Computed values

Within PBE0-D3(BJ)//ωB97X-D3(BJ), gaseous Mo(NtBu)Br (name: bromo(tert-butylimido)molybdenum) (remark: not checked against measurements) is found to have a vertical IE of 7.76 eV, a first adiabatic ionization energy of 7.23 eV, a vertical electron affinity of 0.96 eV, an EA_ad of 1.05 eV and a vertical detachment energy of the anion of 1.06 eV.

Within CCSD(T)//ωB97X-D3(BJ), gaseous H2CN (name: methaniminyl radical) (remark: not checked against measurements) is found to have a vertical IE of 10.55 eV, an adiabatic ionization potential with rearrangement of the cation of 7.37 eV, a vertical electron affinity of 0.32 eV and a vertical detachment energy of the anion of 0.53 eV.

gaseous RhHF2 (name: difluorohydridorhodium) was studied in B2GP-PLYP-D3(BJ)//ωB97X-D3(BJ) (remark: not checked against measurements), where its vertical IE equals 10.78 eV, its first adiabatic ionization energy equals 10.61 eV, its vertical electron affinity equals 2.75 eV, its EA_ad equals 3.00 eV and its vertical detachment energy of the anion equals 3.30 eV.

gaseous Ge(NCO)4 (name: tetrakis(isocyanato)germane) was studied in r²SCAN-D4//ωB97X-D3(BJ) (remark: not checked against measurements), where its vertical IE equals 10.44 eV, its first adiabatic ionization energy equals 10.44 eV, its EA_ad equals 1.84 eV and its vertical detachment energy of the anion equals 3.73 eV.

Within B2GP-PLYP-D3(BJ)//ωB97X-D3(BJ), gaseous SiF3(hfac) (name: trifluoro(hexafluoroacetylacetonato)silane) (remark: not checked against measurements) is found to have a vertical IE of 11.28 eV, an adiabatic ionization potential with rearrangement of the cation of 10.58 eV, a vertical electron affinity of 1.51 eV, an EA_ad of 2.70 eV and a vertical detachment energy of the anion of 3.32 eV.

Within PBE0-D3(BJ)//ωB97X-D3(BJ), gaseous Mg(NCO)2 (name: bis(isocyanato)magnesium) (remark: not checked against measurements) is found to have a vertical IE of 10.16 eV, a first adiabatic ionization energy of 10.22 eV, a vertical electron affinity of 0.62 eV, an EA_ad of 1.36 eV and a vertical detachment energy of the anion of 2.23 eV.

Within r²SCAN-D4//ωB97X-D3(BJ), gaseous Hf(O)H2 (name: dihydridooxohafnium) (remark: not checked against measurements) is found to have a vertical IE of 10.04 eV, an adiabatic ionization potential with rearrangement of the cation of 7.41 eV, a vertical electron affinity of 1.48 eV, an EA_ad of 1.51 eV and a vertical detachment energy of the anion of 1.63 eV.

gaseous Pt(C2H4)(CO)2 (name: dicarbonyl(ethylene)platinum) was studied in B2GP-PLYP-D3(BJ)//ωB97X-D3(BJ) (remark: not checked against measurements), where its vertical IE equals 9.38 eV, its first adiabatic ionization energy equals 8.55 eV, its vertical electron affinity equals 0.21 eV, its EA_ad equals 0.39 eV and its vertical detachment energy of the anion equals 0.40 eV.

gaseous BH(OH)2 (name: dihydroxyborane) was studied in ωB97M-V//ωB97X-D3(BJ) (remark: not checked against measurements), where its vertical IE equals 12.28 eV and its first adiabatic ionization energy equals 11.15 eV.

Within r²SCAN-D4//ωB97X-D3(BJ), gaseous Rh(dmae) (name: (2-dimethylaminoethoxo)rhodium) (remark: not checked against measurements; a ground state's spin is unsure) is found to have a vertical IE of 6.17 eV, a first adiabatic ionization energy of 6.01 eV, an EA_ad of 0.61 eV and a vertical detachment energy of the anion of 0.72 eV.

Within CCSD(T)//ωB97X-D3(BJ), gaseous Mo(dmae) (name: (2-dimethylaminoethoxo)molybdenum) (remark: not checked against measurements) is found to have a vertical IE of 5.75 eV and a first adiabatic ionization energy of 5.36 eV.

gaseous BMe(NEtMe) (name: (ethylmethylamido)(methyl)boron) was studied in B2GP-PLYP-D3(BJ)//ωB97X-D3(BJ) (remark: not checked against measurements), where its vertical IE equals 6.85 eV and its first adiabatic ionization energy equals 5.48 eV.

gaseous Ti(NH2)2(NMe2)2 (name: diamidobis(dimethylamido)titanium) was studied in r²SCAN-D4//ωB97X-D3(BJ) (remark: not checked against measurements), where its vertical IE equals 7.29 eV, its first adiabatic ionization energy equals 6.68 eV, its EA_ad equals 0.00 eV and its vertical detachment energy of the anion equals 0.48 eV.

Within B2GP-PLYP-D3(BJ)//ωB97X-D3(BJ), gaseous PhNO2 (name: nitrobenzene) is found to have a vertical IE of 10.07 eV, a first adiabatic ionization energy of 9.84 eV and an EA_ad of 0.89 eV.

Within PBE0-D3(BJ)//ωB97X-D3(BJ), gaseous GeH(OH)3 (name: trihydroxygermane) (remark: not checked against measurements) is found to have a vertical IE of 11.18 eV and a first adiabatic ionization energy of 10.49 eV.

gaseous OsOCl (name: chlorooxoosmium) was studied in ωB97M-V//ωB97X-D3(BJ) (remark: not checked against measurements), where its vertical IE equals 9.44 eV and its vertical electron affinity equals 1.98 eV.

gaseous ZnFCl (name: chlorofluorozinc) was studied in CCSD(T)//ωB97X-D3(BJ), where its vertical IE equals 12.16 eV.

gaseous PdI2 (name: palladium diiodide) was studied in CCSD(T)//ωB97X-D3(BJ) (remark: not checked against measurements), where its vertical IE equals 8.76 eV, its adiabatic ionization potential with rearrangement of the cation equals 8.66 eV and its EA_ad equals 3.77 eV.

Within B2GP-PLYP-D3(BJ)//ωB97X-D3(BJ), gaseous SbH2Me (name: dihydrido(methyl)antimony) (remark: not checked against measurements) is found to have a vertical IE of 9.17 eV and a first adiabatic ionization energy of 8.64 eV.

gaseous Mo(iPrCp)H (name: hydrido(isopropylcyclopentadienyl)molybdenum) was studied in r²SCAN-D4//ωB97X-D3(BJ) (remark: not checked against measurements; a ground state's spin is unsure), where its vertical IE equals 6.29 eV, its first adiabatic ionization energy equals 6.00 eV, its vertical electron affinity equals 0.49 eV, its EA_ad equals 0.97 eV and its vertical detachment energy of the anion equals 1.17 eV.

gaseous In(OSiH3) (name: (siloxo)indium) was studied in CCSD(T)//ωB97X-D3(BJ) (remark: not checked against measurements), where its vertical IE equals 9.88 eV, its first adiabatic ionization energy equals 9.38 eV, its vertical electron affinity equals 0.22 eV, its EA_ad equals 0.33 eV and its vertical detachment energy of the anion equals 0.48 eV.

gaseous GaBr3(CO) (name: tribromo(carbonyl)gallium) was studied in PBE0-D3(BJ)//ωB97X-D3(BJ) (remark: not checked against measurements), where its vertical IE equals 10.11 eV, its first adiabatic ionization energy equals 9.79 eV, its vertical electron affinity equals 0.52 eV, its EA_ad equals 2.09 eV and its vertical detachment energy of the anion equals 3.18 eV.

gaseous GeCl3(NH2) (name: aminotrichlorogermane) was studied in r²SCAN-D4//ωB97X-D3(BJ) (remark: not checked against measurements), where its vertical IE equals 10.36 eV, its first adiabatic ionization energy equals 9.69 eV, its EA_ad equals 1.61 eV and its vertical detachment energy of the anion equals 3.35 eV.

Within B2GP-PLYP-D3(BJ)//ωB97X-D3(BJ), gaseous NiCl2(NH3) (name: amminedichloronickel) (remark: not checked against measurements; an electronic state is unsure) is found to have a vertical IE of 10.46 eV.